Calculated properties

HSE06 run on MoRu3 (Pmm2, orthorhombic) finished: computed bandgap energy = 0.00 eV
HSE06 run on LaGdGa2Al6 (Amm2, orthorhombic) finished: formation energy per atom = -0.42 eV per atom
r²SCAN run on alpha-cadmium sulfate (Pmn2_1, orthorhombic), at 2 GPa finished: longest center-to-vertex distance in the S coordination polyhedron = 1.479 angstrom, dilatation ΔV/V = -2.641 %
HSE06 run on Ti3InB (Pm-3m, cubic) finished: average DOS within approximately ±0.2 eV of the Fermi level = 0.483 states/eV per atom, G_Hill = 109.2 GPa, Hill-averaged Young's modulus = 260.3 GPa, elastic tensor component C11 = 328.3 GPa, elastic tensor component C12 = 47.08 GPa, elastic tensor component C44 = 92.10 GPa
r²SCAN+D3(BJ) run on magnesium gallium selenide (I-4, tetragonal) (remark: doubtful: it includes the strain energy of another functional's geometry) finished: formation energy per atom = -0.94 eV per atom
HSE06 run on Cd4S2SeTe (P-4m2) finished: computed bandgap energy = 1.36 eV
rVV10 run on ordered NbSi0.75Ge0.25Se (I-42m, tetragonal) finished: average DOS within approximately ±0.4 eV of the Fermi level = 0.470 states/eV per atom, G_Hill = 36.18 GPa, Hill-averaged Young's modulus = 90.98 GPa, max. Γ phonon freq. (computed cell) = 450.4 1/cm, ν_H = 0.257
r²SCAN+SOC run on MnP-type zirconium monotelluride finished: computed bandgap energy = 0.00 eV